At the r2SCAN+rVV10 level, the reaction O-H* + O-InMe2* → (O)2InMe* + CH4 (later ligand exchange; following O-H* + InMe3 → O-InMe2* + CH4; the grafted In is bonded to one O and one OH of the surface) on Si(100)-2×1 slab with one OH on every dimer atom on one side of the row and one H on every dimer atom on the other (lateral cell size 1.18 nm²) shows a zero-point correction to the activation barrier of -0.11 eV and a zero-point correction to the reaction energy (to the separated products) of -0.02 eV.

According to r2SCAN+rVV10, the etch step (*O)3SiF + HF(g) + H2O(g) → (*O)2SiF2 + *OH + H2O(g) (HF breaking the Si-O back bond, with H2O as the proton's relay; once the site has reacted with 1 HF) on bare α-quartz SiO₂(0001) reconstructed into surface Si–O–Si bridges (1.44 nm² slab model) has a zero-point correction to the activation barrier (from the adsorbed state) of 0.01 eV, a zero-point correction to the transition-state energy (relative to the separated reactants) of 0.18 eV, a zero-point correction to the co-adsorption energy of both molecules before reaction of 0.17 eV and a zero-point correction to the reaction energy (from the separated reactants to the separated products) of 0.08 eV.